DFT results

Crystal, Space group, Method, Energy relative to the P6222 structure [meV/atom]
alpha-quartz SiO₂, -, MACE-MPA-0 (machine-learned potential), -3.31
tetragonal ZrGe₂, "I4/mmm, tetragonal", RPA@r²SCAN, 199.6